Simulation summary

[PBEsol on HSE06 geometries] C (Fd-3m), complex formed by a monovacancy and a substitutional oxygen dopant, charge -2, spin 1, about Cs symmetry, nucleus: O with 2 C at 1.40 Å, part of the defect, 2.39 Å from the atom with the most spin: ¹⁷O A_iso = -10.6 MHz, ¹⁷O anisotropic HFCC A_aniso (A∥ = A_iso + 2A_aniso) = -0.38 MHz, quadrupolar coupling constant χ of oxygen-17 = -12.5 MHz, Voronoi spin population of the atom = 0.023 electrons
[RPBE//rev-vdW-DF2] reaction MoCl5* + SiH3* → MoCl4* + SiH3Cl* on Si-terminated hexagonal MoSi2(10-11) (remark: the surface itself rearranges; close to its periodic image, so may depend on the cell's size; only an estimate, as no saddle converged): E_a relative to separately adsorbed reactants = 1.29 eV
[ωB97M-V//r2SCAN+rVV10] fluorinated α-Al2O3 (0001) surface with an F coverage of 15.3 nm⁻², ligand transfer F* + AlCl3 → Cl* + AlFCl2, which hands Cl to a top Al atom (originally bonded to 3 O and 3 F), A = 1.37 nm² per surface cell (remark: not checked against measurements): energy of adsorption before the reaction step (negative if bound) = -0.44 eV, E_rxn for the most stable form of the surface found, isolated reactants to isolated products = 0.84 eV
[r2SCAN+rVV10 with HSE06 band edges] GaSb-I, erbium dopant on a gallium site: sole stable charge state = 0.00 e